Simulation summary

rVV10 gives a 2D sheet of TaNiTe2 [Pmna] (layer count 1) a DOS within ~0.2 eV of E_F of 0.537 states/eV per atom.
TASK predicts that a (110)-oriented SrMg2Y surface [P4/mmm] (thickness t = 13.9 Å) has a DOS within ~0.2 eV of E_F of 0.799 states/eV per atom.